- SnSiCo6Ge4 [P6/mmm]: PBEsol (remark: doubtful: the cell and its end members may not have kept one structure) mixing energy relative to SnCo$_3$Ge$_2$ and SiCo$_3$Ge$_2$ in the P6/mmm structure 21.02 meV atom⁻¹